First-principles data

| Crystal | Symmetry | Case | Functional | Remark | Result |
|---|---|---|---|---|---|
| reaction Ta((CH3)3CNH)N* → Ta((CH3)3CN)N* + H* on N-terminated ε-TaN(10-11) | - | - | RPBE//rev-vdW-DF2 | the barrier may be too low, as DFT didn't follow the whole path | activation energy (Ea) relative to the adsorbed reactant state 0.44 eV |
| silicon (001) (clean, 2x1 reconstruction) | - | band of the skeletal bend at C bonded to four Si (mixed with the motion of the slab's own bonds; symmetric Si-C stretch of C bonded to four Si; one mode per cell) at the reacting site after the step SiH2Cl2(g) → SiHCl2* + H* (at the two atoms of one dimer (bare Si and bare C)), computational cell 2.4 nm² in area | DFT-PBEsol | the product may have lower forms | harmonic vibrational wavenumber ν̃ 576 cm-1 |
| 4H-SiC | - | v_{C}–As_{Si} pair, most favourable atomic arrangement for each defect charge | DFT-r2SCAN | its two charges lie on unlike sites or axes; not checked against measurements | (+1/0) charge transition level above the VBM 1.75 eV; rate of change with pressure of ET − EV for the (+1/0) level -1 meV/GPa; pressure dependence of the (+1/0) level depth below EC, d(EC − ET)/dP 3 meV/GPa |
| aqueous GeH(GeH₃)₂-H + OH⁻ reaction (Ge–H scission in a cluster model of Ge) | - | plus 3 explicit H2O, etchant conc. 1 M, proceeding directly with no adduct on a path other than the lowest found | DLPNO-CCSD(T)/CBS//B3LYP-D4 plus ωB97M-V/SMD solvation | this method missed its lab check; ωB97M-V's barriers for Ge and SiGe are far above those from measured etch rates | Gibbs energy of activation at 25 °C taken as the largest increase from the reactants or any preceding minimum 149.8 kJ/mol |
| bare Cu(111) slab | - | reaction C4H10N* → C4H9* + HN* at a full inhibitor layer of butylamine (bound by BuNH2 → C4H10N* + ½ H2; 6.1 per nm²), 1.48 nm² of surface per supercell | transition-state theory on optB88-vdW//r2SCAN+rVV10 | r2SCAN+rVV10 missed its lab check on layers' densities and losses; with estimated vibrations | log10 of the forward reaction rate constant in s⁻¹, T = 250 °C -5.9 |
| gaseous NiH | - | name: nickel monohydride | B2GP-PLYP-D3(BJ)//ωB97X-D3(BJ) | not checked against measurements; spin-contaminated; a ground state's spin is unsure | adiabatic electron affinity EA_ad 0.38 eV |
| Al₃Zr | No. 139 | (103)-oriented surface, outer planes as cut: Al/Al/Al/Al at depths of 0.0/0.4/0.8/1.2 Å, number 1 by rising energy of 2 such terminations, which differ deeper down, axes: 4.0 × 4.0 × 17.3 Å | optB88-vdW//rev-vdW-DF2 | not checked against measurements | surface energy (at mid-range chemical potentials) 1.50 J m⁻² |
| bare Ru(0001) | - | B atom (in BCl2; bonded to 2 Cl, and to 3 Ru of the surface) of reacted BCl3 (split into BCl2 (on Ru) and Cl (on Ru)), coverage 0.99 per nm² | r2SCAN ΔSCF on r2SCAN+rVV10 geometries | not checked against measurements; other products may be lower | ΔEB(B 1s) relative to B bound to 3 Cl in BCl₃(g), with the adsorbate-free work function φ added to the Fermi-referenced EB -4.90 eV; initial-state component of the B 1s XPS chemical shift with respect to B coordinated by 3 Cl in gaseous BCl₃, after addition of the adsorbate-free substrate's work function -1.33 eV; screening contribution to the B 1s binding energy shift with respect to B bound to 3 Cl in gaseous BCl₃, with the work function of the adsorbate-free surface added -3.57 eV |
| In-Ga-Zn oxide (amorphous, 5:1:3 metal atomic ratio) | - | Zn atom (bonded to 4 O at 1.93 to 2.00 Å), quenched structure 1, no defects | LAK on r2SCAN geometries | such values missed their lab check; a learned potential made the glass | ⁶⁷Zn quadrupole coupling C_Q (eQV_zz/h) -16.7 MHz |
| TiC | No. 225 | Pt impurity, chemical potentials bounded by the elemental phases or spontaneous vacancy formation, competing compounds not considered | DFT-r2SCAN | this method missed its lab check | activation energy for C-vacancy-mediated diffusion at equilibrium under Ti-rich conditions, referenced to the most stable site 3.07 eV; equilibrium activation energy Q for diffusion via C vacancies in the C-rich limit, measured from its lowest-energy site 5.47 eV |
| gaseous CFCl3 | - | - | PBE0-D3(BJ) | - | total dipole moment 0.39 D; HOMO eigenvalue -9.14 eV; calculated frontier orbital energy gap 7.77 eV; zero-point correction 29.8 kJ/mol; S° at T = 298 K 310 J/(mol K); strongest IR band position (harmonic) 841 cm-1 |
| amorphous InGaZnO4 | - | Zn atom (bonded to 4 O; 3.43 Å from the defect) at interstitial H (charge -1; as a hydroxyl; nearest metals Zn at 2.6 Å, Zn at 2.7 Å, In at 2.7 Å, In at 2.9 Å and Zn at 3.4 Å) | DFT-r2SCAN | not checked against measurements; a learned potential made the glass; it may ionize in a larger cell; metals trap two of the electrons, and in HSE06 such forms are almost never as stable as charge +1; without the cell's charged background, about 0.2 eV higher per unit of positive charge; with the core hole its sign may differ | Zn 1s XPS binding energy shift (initial-state approximation) referenced to the mean of all Zn sites in the defect-free film 0.24 eV; initial-state contribution to the Zn 1s binding energy shift, referenced to the same atom with no defect present 0.02 eV |
| polar o-HfO₂ co-doped with cation-site Y (12.5%) and anion-site F (6.25%) | - | mechanically free, single Hf₂₈Y₄O₆₀F₄ SQS, monodomain, long axis as 1, polarization as 3, sign of P taken from the fluorite reference | DFT-HSE06 | not checked against measurements | piezoelectric tensor component d33 -1.3 pm/V; piezoelectric tensor component d31 -2.7 pm/V; piezoelectric tensor component d32 -1.5 pm/V; piezoelectric tensor component d15 -2.5 pm/V; piezoelectric tensor component d24 5.8 pm/V; effective d33,f of a film clamped by its substrate, along c -2.58 pm/V |
| AlN | - | Hg_{Al}, total magnetic moment 1 μB for q = 0 and 0 μB for q = -1 | DD-r2SCAN | such values missed their lab check | vertical emission energy for radiative capture of an electron by the defect in charge state 0 4.28 eV; E_abs for electron photoemission to the conduction band from q = -1 (vertical) 5.55 eV; vertical emission energy for radiative capture of a hole by the defect in charge state -1 1.10 eV; E_opt (vertical), hole photoionization to the valence band from charge 0 2.37 eV |
| dissociation of adsorbed AlH(CH₃)₂ into Al(CH₃)₂* and H* on Al-terminated Al₃Ti(110) | - | - | RPBE//rev-vdW-DF2 | - | activation energy (Ea) relative to the adsorbed reactant state 0.39 eV; transition-state energy relative to the gas-phase reactant -0.42 eV |
| product complex (PC) for the ligand exchange HfCl₄(g) + Zn(C₂H₅)₂(g) → Hf(C₂H₅)Cl₃(g) + Zn(C₂H₅)Cl(g) | - | 2S+1 = 1 | ωB97X-D3(BJ) | - | ΔS with respect to the free reactants at 298 K and 1 bar -151.6 J/(mol K); chlorine–zinc interatomic distance for the additional bond joining the reactants 2.35 Å; Mayer bond order of the additional Cl–Zn bond between the two reactants 0.50; net charge of the first reactant fragment from Hirshfeld population analysis -0.14 e |
| Ir | No. 225 | self-supporting film (orientation (100), thickness 1.73 nm), d = 9 ML, current parallel to [011], T = 300 K | PBEsol + non-self-consistent spin-orbit coupling on rescaled r2SCAN geometries | not checked against measurements | ballistic conductance per unit width at E − EF = -0.2 eV 31.1 G₀/nm; ballistic conductance per unit width at E − EF = -0.1 eV 31.2 G₀/nm; ballistic conductance per unit width at E − EF = +0.1 eV 32.3 G₀/nm; ballistic conductance per unit width at E − EF = +0.2 eV 33.2 G₀/nm |
| In-Ga-Zn oxide (amorphous, 1:2:1 metal atomic ratio) | - | O atom (bonded to 2 In and 1 Ga at 1.86 to 2.07 Å), quenched structure 4, no defects | r2SCAN with semicore states | such values missed their lab check; a learned potential made the glass | C_Q(¹⁷O) 5.19 MHz |
| monoclinic (P21/c) ZrO2 with La on 12.5% of the cation sites and compensating vacancies on 3.12% of the O sites, with the dopants clustered on neighbouring sites | - | stress-free, Zr28La4O62 cell | r2SCAN+rVV10 | a more distorted form of the stress-free monoclinic phase is lower | mean static dielectric constant at fixed strain 25.6; lowest principal static dielectric constant at constant strain 20.4; intermediate principal static dielectric constant at constant strain 23.3; maximum principal static dielectric constant, strain-clamped 33.1 |
| gaseous Mo(O)EtCl⁻ | - | doublet, rearranged, anion of: chloro(ethyl)oxomolybdenum | ωB97X-D3(BJ) | - | zero point energy (ZPE) 1.735 eV |
| gas-phase reaction SiCl(CH3)3 + Si(OOH)(OSiH3)3 → Si(CH3)3(OOSi(OSiH3)3) + HCl | - | second reactant: a molecular model of a hydroperoxide; surface modeled: silica | ωB97M-V//ωB97X-D3(BJ) | - | Eckart tunnelling correction κ for the highest-energy TS at 100 °C 1; Eckart tunnelling correction κ for the highest-energy TS at 200 °C 1; Eckart tunnelling correction κ for the highest-energy TS at 300 °C 1; Eckart tunnelling correction κ for the highest-energy TS at 400 °C 1 |
| ZnIr₅Mg₂B₂ | No. 127 | crystal structure from r2SCAN | DFT-HSE06 | - | (ρ₀λ)_a, constant mean free path 20.6 ×10⁻¹⁶ Ω m²; (ρ₀λ)_c, constant mean free path 7.16 ×10⁻¹⁶ Ω m²; ratio λ/⟨σ⟩ of mean free path to direction-averaged conductivity (constant λ) 12.7 ×10⁻¹⁶ Ω m² |
| Al(CH₃)ClI adsorbate on the Al/Sc-terminated Al₃Sc(111) facet | - | - | rev-vdW-DF2 | some starts fell apart, so it may be short-lived | shortest bond between an Al atom of the adsorbate and an Al atom of the surface 2.63 Å; smallest bond length between Al of the adsorbate and Sc of the surface 3.11 Å; smallest bond length between Cl of the adsorbate and Sc of the surface 2.63 Å; smallest bond length between I of the adsorbate and Sc of the surface 3.06 Å; smallest bond length between I of the adsorbate and Al of the surface 3.17 Å; Al–C bond length in the adsorbate 1.96 Å |
| Ru_Pt defect in a free-standing 1T-PtS₂ monolayer | - | - | rev-vdW-DF2 | not checked against measurements | formation energy when neutral (from hcp Ru and fcc Pt) 1.18 eV |